With LAK on r2SCAN geometries, we obtain for an O atom (bonded to 1 In, 1 Ga and 1 Zn; to 1 In, 1 Ga and 2 Zn without the defect; 3.99 Å from the defect) at interstitial H (charge +1; as a hydroxyl; nearest metals In at 2.6 Å, Ga at 2.6 Å, In at 3.0 Å, Ga at 3.0 Å and Zn at 3.5 Å) in InGaZnO4 in a low-density amorphous state at 5.53 g/cm³ (remark: such values missed their lab check; a learned potential made the glass; includes a lasting rearrangement of the glass) a ¹⁷O QCC (C_Q) of 2.74 MHz.